compound  space group  case  theory  E<sub>surf</sub> [J m⁻²]
BiInCs3As  Ima2  (011) surface  r2SCAN+rVV10  0.26
hexagonal OsB (30-31) surface  P-6m2  -  DFT (PBEsol)  3.62
Sc2SCl2  P-3m1  (0001) surface  r2SCAN+rVV10  0.12
trigonal GaTe (0001) surface  P-3m1  -  r2SCAN+rVV10  0.12